Simulation summary

[r²SCAN+rVV10] F-terminated m-HfO2(-111) (18.3 F nm⁻²), surface F atom (bonded to Hf; 0.5 Å below the adsorbate-free surface's top heavy atom) beside intact adsorbed NH3, 0.76 nm⁻² coverage (remark: the surface is metastable, as it has a lower form; a bond of the surface opens): F-Hf bond distance = 1.92 angstrom